Computed values

* O3 adsorbate on the (101) surface of α-cristobalite SiO2 bearing 2.4 Me3SiO– and 2.4 OH groups per nm², coverage 0.61 per nm², reacted: CH3O3 (with CH3 from the surface, on Si), 1 O-O bond opened and 1 O-O bond formed: RPBE-D3//r2SCAN+rVV10 (remark: not checked against measurements; one of several forms of this termination; other products may be lower) reactive adsorption energy relative to the gas-phase molecule (negative = exothermic) -2.48 eV